Simulation summary

r2SCAN+D4 gives VSCl (space group Pmmn) an elastic shear modulus of 25 GPa and an elastic modulus of 59 GPa.
r2SCAN gives Zn3Au9Ca2 (space group C2/c) an elastic shear modulus of 28 GPa and an elastic modulus of 77 GPa.
r2SCAN gives Sc2Ir2O7 (space group Fd-3m) an elastic shear modulus of 99 GPa and an elastic modulus of 259 GPa.
r2SCAN gives In2Y4O (space group P2_1/m) an elastic shear modulus of 30 GPa and an elastic modulus of 76 GPa.
r2SCAN predicts that Nb2ZrC3 (space group Immm) has an elastic shear modulus of 202 GPa and an elastic modulus of 489 GPa.
r2SCAN+U predicts that TmMnO3 (space group Pnma) has an elastic shear modulus of 80 GPa and an elastic modulus of 209 GPa.
r2SCAN gives IrMg2Ge2 (space group C2/m) an elastic shear modulus of 35 GPa and an elastic modulus of 93 GPa.
r2SCAN gives IrMg2Si (space group P6_3/mmc) an elastic shear modulus of 77 GPa and an elastic modulus of 190 GPa.
PBEsol gives CrW8 (space group I4/mmm) an elastic shear modulus of 152 GPa and an elastic modulus of 392 GPa.
r2SCAN predicts that Zr3Tm4O12 (space group P-1) has an elastic shear modulus of 84 GPa and an elastic modulus of 219 GPa.
r2SCAN gives MoNb2 (space group I4/mmm) an elastic shear modulus of 54 GPa and an elastic modulus of 148 GPa.
r2SCAN+rVV10 gives Nb2GaC MAX phase (space group P63/mmc) an elastic shear modulus of 115 GPa and an elastic modulus of 287 GPa.
r2SCAN predicts that GaCaBaF7 (space group P2_1/c) has an elastic shear modulus of 25 GPa and an elastic modulus of 65 GPa.
r2SCAN+U gives Cu15Mg8MnO32 (space group C2/m) an elastic shear modulus of 30 GPa and an elastic modulus of 81 GPa.
In experiments on AuCu3 (fcc, Fm-3m), the Young's modulus is 114.74 GPa (polycrystal). r2SCAN gives L12 AuCu3 (space group Pm-3m) an elastic shear modulus of 53 GPa and an elastic modulus of 142 GPa.
r2SCAN+rVV10 predicts that BaAg2SnS4 (space group I222) has an elastic shear modulus of 18 GPa and an elastic modulus of 46 GPa.
r2SCAN gives GaGd (space group Cmcm) an elastic shear modulus of 41 GPa and an elastic modulus of 101 GPa.
r2SCAN predicts that Al32AsN31 (space group P-43m) has an elastic shear modulus of 125 GPa and an elastic modulus of 312 GPa.
r2SCAN+rVV10 gives In2CuAsTe2 (space group Imm2) an elastic shear modulus of 22 GPa and an elastic modulus of 57 GPa.
Experiment gives NiAl3 (Pnma) a Young's modulus of 138 GPa (single crystal, whisker, along its axis, median). r2SCAN predicts that NiAl3 (nickel trialuminide) (space group Pnma) has an elastic shear modulus of 73 GPa and an elastic modulus of 184 GPa.
r2SCAN gives Sc3AsTe3 (space group I4_132) an elastic shear modulus of 35 GPa and an elastic modulus of 86 GPa.
r2SCAN+rVV10 gives U2C2Se (space group P-3m1) an elastic shear modulus of 73 GPa and an elastic modulus of 184 GPa.
r2SCAN+rVV10 gives AuSbTe (space group C2/c) an elastic shear modulus of 25 GPa and an elastic modulus of 62 GPa.
r2SCAN+rVV10 predicts that AgNi2La2 (space group Immm) has an elastic shear modulus of 15 GPa and an elastic modulus of 41 GPa.